Computed values

crystal, space group, theory, result
Li2Ni6O7, R-3m, r2SCAN+U+rVV10, calculated direct band gap 3.69 eV
K2TlBiSe3, P213, r2SCAN+rVV10, calculated bandgap 1.72 eV
gadolinium borate, R-3c, r2SCAN, rigidity modulus 52 GPa; Young's modulus of elasticity 139 GPa
SrAl3Ge, P4/mmm, r2SCAN, mean atomic volume 21.8 Å3/atom
CsAs2S3, Imm2, an optimally tuned hybrid with spin-orbit coupling, calculated bandgap 3.28 eV
LiAlSi2N4, I-4, r2SCAN, calculated bandgap 3.88 eV
tristrontium tungstate, R-3, HSE06, calculated bandgap 4.75 eV
Pd3Ge, Pnma, r2SCAN, formation energy from the elements -0.44 eV/atom
ZrMnZn4(111) slab, F-43m, r2SCAN, γ_surf 1.22 J m⁻²
V3Mo2B12, P6/mmm, r2SCAN, mean atomic volume 8.0 Å3/atom
chalcopyrite-ordered Ga2SbAs, -, HSE06+D3, net magnetic moment μ 0.00 μB per atom
HgAl2S4, P-42c, HSE06, calculated bandgap 3.02 eV